Computed values

a (100)-oriented monoclinic Au2BaSb2 surface (P21/m, No. 11) (terminated by Au over BaAuSb) was studied in r²SCAN+rVV10, where its vertical relaxation of surface gold (negative towards the centre of the slab) equals -0.36 Å. Substitutional C on the O site paired with substitutional Ti on the Ga site (CO–TiGa) in β-Ga2O3 was studied in HSE06 hybrid DFT (remark: C_O–Ti_Ga(+6) has rearranged away from the named sites; C_O–Ti_Ga(+6) may not be converged; the host may rearrange around C_O–Ti_Ga(+5); C_O–Ti_Ga(+5) may not be converged; the host may rearrange around C_O–Ti_Ga(+6)), where its transition level (+6/+5) above Ev equals 0.87 eV and its transition level (+6/+5) below Ec equals 3.31 eV.